First-principles data

r2SCAN-L gives Zn3Te2O in Cmc2_1, no. 36 (remark: doubtful: it includes the strain energy of another functional's geometry) an energy of mixing ΔE_mix (reference states: ZnO and ZnTe, both in space group P63mc) of 108.6 meV atom⁻¹.